Computed values

Calculations on tetragonal SrSnS2 [No. 123] (using the CaSnS2 cell parameters) with PET-OMAD-S (machine-learned potential) (remark: without LO-TO splitting) yield a highest optical phonon frequency at Γ of 272 cm-1. Calculations on tetragonal TiZnSb [No. 129] with PET-OMat-S (machine-learned potential) (remark: without LO-TO splitting) yield a highest optical phonon frequency at Γ of 245 cm-1. With MACE-MPA-0 (machine-learned potential), we obtain for ZrLiAg [P4/nmm] (remark: without LO-TO splitting) a highest optical phonon frequency at Γ of 326 cm-1. With r²SCAN, we obtain for tetragonal ordered Ga0.5Al0.5N [No. 123] (P = 6 GPa) (remark: without LO-TO splitting) a highest optical phonon frequency at Γ of 697 cm-1. With HISS, we obtain for C15 NbCr2 [No. 227] (remark: without LO-TO splitting) a highest optical phonon frequency at Γ of 419 cm-1. With rVV10, we obtain for triclinic C2BrNO [No. 2] (remark: without LO-TO splitting) a highest optical phonon frequency at Γ of 2211 cm-1. With r²SCAN, we obtain for NaLi2BiI6 [R3] (+1.5% biaxial strain in the (0001) plane) (remark: without LO-TO splitting) a highest optical phonon frequency at Γ of 194 cm-1. With PBEsol, we obtain for monoclinic CdPbAsSb [No. 9] (remark: without LO-TO splitting) a highest optical phonon frequency at Γ of 196 cm-1. Calculations on orthorhombic copper germanium telluride [No. 44] (under biaxial strain of +2% in the (010) plane) with r²SCAN (remark: without LO-TO splitting) yield a highest optical phonon frequency at Γ of 215 cm-1. Calculations on Cs2Te5 [C2/m] (on the lattice of Rb2Te5) with PET-OMAD-S (machine-learned potential) (remark: without LO-TO splitting) yield a highest optical phonon frequency at Γ of 129 cm-1. With r²SCAN, we obtain for rhombohedral NaLuP2O6 [No. 146] (remark: without LO-TO splitting) a highest optical phonon frequency at Γ of 1265 cm-1. Calculations on triclinic YCuTe2O8 [No. 2] (using the YCuW2O8 cell parameters) with r²SCAN (remark: without LO-TO splitting) yield a highest optical phonon frequency at Γ of 787 cm-1. Calculations on trigonal HfAs2O6F2 [No. 164] with HSE06+D3 (remark: without LO-TO splitting) yield a highest optical phonon frequency at Γ of 1061 cm-1. Calculations on VPtGe [P21/m] (+3% biaxial strain in the (100) plane) with PBEsol (remark: without LO-TO splitting) yield a highest optical phonon frequency at Γ of 288 cm-1. Calculations on δ-Pd2Al3 with HSE12s (remark: without LO-TO splitting) yield a highest optical phonon frequency at Γ of 337 cm-1. With r²SCAN, we obtain for tetragonal ordered In0.5Ga0.5Bi [No. 122] (remark: without LO-TO splitting) a highest optical phonon frequency at Γ of 179 cm-1.